Calculated properties

We ran r2SCAN on SrCaNp2O8 in P2/c and found that its effective hole mass parallel to b is 7.1 m0 and its hole effective mass along the c axis is 9.2 m0.
When K4YNp3S8 in R-3m is calculated with r²SCAN+rVV10, the valence-band hole effective mass within the ab plane is 0.98 m0 and the hole effective mass along the c axis is 18 m0.
When SrBi2SnO6 in R3 is calculated with r2SCAN, the valence-band hole effective mass within the ab plane is 11 m0 and the hole effective mass along the c axis is 18 m0.
When CrB2O4 in C2/c is calculated with r²SCAN+U, the effective hole mass parallel to b is 2.5 m0 and the hole eff. mass (7° from bc-plane normal) is 43 m0.
When Ba3PdSn2O9 in P-3m1 is calculated with r2SCAN, the valence-band hole effective mass within the ab plane is 5.6 m0 and the hole effective mass along the c axis is 5.0 m0.
When C7H14ClNO2 in P21/m is calculated with r²SCAN+rVV10, the m_h* (18° from c) is 5.4 m0, the hole eff. mass (18° from bc-plane normal) is 9.8 m0 and the effective hole mass parallel to b is 17 m0.
When Rb6Si10O23 in Amm2 is calculated with r2SCAN, the a-axis hole effective mass is 4.1 m0.
When Ca5Au2N4 in P4/ncc is calculated with r2SCAN, the valence-band hole effective mass within the ab plane is 16 m0 and the hole effective mass along the c axis is 1.8 m0.